At the PBEsol level, a (100) TiO2/HfO2 SL (anatase) (1 and 1 cation planes in turn, stress-free, space group P21/m, the ideal anatase cell's axes) (remark: not checked against measurements) shows an a-axis length of 3.912 Å, a b lattice parameter of 3.867 Å, a unit-cell edge length c of 10.019 Å, a V per formula unit of 37.88 Å3 and a maximum lattice angle deviation from 90° of 1.8 degrees.